{"compound": "InGaAs2", "space_group": "I-42d, #122", "system": "holes in the valence band", "method": "r²SCAN with spin–orbit coupling", "remark": "The undoped crystal's own electrons and holes change the coefficient by 10 μV/K or more up to 10¹⁸ per cm³ at 600 K and up to 10¹⁹ at 900 K, and the second set's often at heavier doping and lower temperature too. Those values, of which some even have their sign reversed, hang on the gap, and on giving electrons and holes the same relaxation time. r2SCAN usually makes a gap too narrow. HSE06 gives these bands a gap of 0.80 eV", "maximum power factor per unit relaxation time (PF/τ) at room temperature [×10¹⁰ W/(m K² s)]": 8.1, "maximum power factor per unit relaxation time (PF/τ) at 600 K [×10¹⁰ W/(m K² s)]": 29, "maximum power factor per unit relaxation time (PF/τ) at 900 K [×10¹⁰ W/(m K² s)]": 57}
{"compound": "praseodymium oxyselenide (Pr2O2Se)", "space_group": "P-3m1, #164", "system": "electron transport", "method": "HSE06", "maximum power factor per unit relaxation time (PF/τ) at room temperature [×10¹⁰ W/(m K² s)]": 6.4, "maximum power factor per unit relaxation time (PF/τ) at 600 K [×10¹⁰ W/(m K² s)]": 17, "maximum power factor per unit relaxation time (PF/τ) at 900 K [×10¹⁰ W/(m K² s)]": 31}
{"compound": "Cu2ZnSnSe2S2", "space_group": "Fmm2", "system": "electrons", "method": "HSE06 with spin–orbit coupling", "maximum power factor per unit relaxation time (PF/τ) at room temperature [×10¹⁰ W/(m K² s)]": 3.4, "maximum power factor per unit relaxation time (PF/τ) at 600 K [×10¹⁰ W/(m K² s)]": 11, "maximum power factor per unit relaxation time (PF/τ) at 900 K [×10¹⁰ W/(m K² s)]": 22}
{"compound": "bismuth oxytelluride (Bi2O2Te)", "space_group": "I4/mmm, #139", "system": "electron transport", "method": "HSE06 with spin–orbit coupling", "maximum PF/τ at room temperature with a Seebeck coefficient of at least 100 μV/K in magnitude [×10¹⁰ W/(m K² s)]": 5.8, "maximum PF/τ at 600 K with a Seebeck coefficient of at least 100 μV/K in magnitude [×10¹⁰ W/(m K² s)]": 19, "maximum PF/τ at 900 K with a Seebeck coefficient of at least 100 μV/K in magnitude [×10¹⁰ W/(m K² s)]": 33}
{"compound": "tribarium tungstate (Ba3WO6)", "space_group": "Fm-3m, #225", "system": "electron transport", "method": "r²SCAN with spin–orbit coupling", "maximum power factor per unit relaxation time (PF/τ) at room temperature [×10¹⁰ W/(m K² s)]": 13, "maximum power factor per unit relaxation time (PF/τ) at 600 K [×10¹⁰ W/(m K² s)]": 36, "maximum power factor per unit relaxation time (PF/τ) at 900 K [×10¹⁰ W/(m K² s)]": 58}
{"compound": "BaSi(AsO4)2", "space_group": "C2/m, #12", "system": "holes in the valence band", "method": "HSE06 with spin–orbit coupling", "maximum power factor per unit relaxation time (PF/τ) at room temperature [×10¹⁰ W/(m K² s)]": 17, "maximum power factor per unit relaxation time (PF/τ) at 600 K [×10¹⁰ W/(m K² s)]": 29, "maximum power factor per unit relaxation time (PF/τ) at 900 K [×10¹⁰ W/(m K² s)]": 35}
{"compound": "Ba3Sc4O9", "space_group": "R-3, #148", "system": "electron transport", "method": "r²SCAN with spin–orbit coupling", "maximum power factor per unit relaxation time (PF/τ) at room temperature [×10¹⁰ W/(m K² s)]": 18, "maximum power factor per unit relaxation time (PF/τ) at 600 K [×10¹⁰ W/(m K² s)]": 23, "maximum power factor per unit relaxation time (PF/τ) at 900 K [×10¹⁰ W/(m K² s)]": 24}
{"compound": "BGGSe (BaGa2GeSe6)", "space_group": "P1, #1", "system": "holes in the valence band", "method": "r²SCAN with spin–orbit coupling", "maximum power factor per unit relaxation time (PF/τ) at room temperature [×10¹⁰ W/(m K² s)]": 15, "maximum power factor per unit relaxation time (PF/τ) at 600 K [×10¹⁰ W/(m K² s)]": 27, "maximum power factor per unit relaxation time (PF/τ) at 900 K [×10¹⁰ W/(m K² s)]": 32}